Computed values

[PBEsol+D3(BJ)] ordered Bi4Te0.5Se1.5S (Pm) (remark: doubtful: it includes the strain energy of another functional's geometry): energy relative to the composition-weighted average of Bi4Se2S and Bi4Te2S in their R-3m forms = 3.050 meV per atom